Calculated properties

Calculations on a C vacancy near the interface of SiO2 on 4H-SiC(11-20) (2.3 Å into the 4H-SiC from interface 1, at a site bonded to 4 Si) with TASK (remark: one site in one model; shallow levels aren't counted; the carrier is trapped on other atoms nearby; involves a charge that breaks a bond of the interface's own) yield a trap charge state in equilibrium with EF at Ev of 4H-SiC of 1 e and a most stable charge state when EF lies at the CBM of 4H-SiC of -2 e.
Calculations on interstitial O near the interface of Al2O3 on 4H-SiC(0001) (0.5 Å into the amorphous Al2O3 from interface 2, the C face, (000-1), of 4H-SiC against Al2O3, bonded to 3 Al at charge 0, bonded to 4 Al at charge -2) with r2SCAN (remark: one site in one model; shallow levels aren't counted; includes a wider rearrangement of the stack; the defect moves or rebonds away from this site; its depth differs with its charge) yield a trap charge state in equilibrium with EF at Ev of 4H-SiC of 0.00 e and a most stable charge state when EF lies at the CBM of 4H-SiC of -2 e.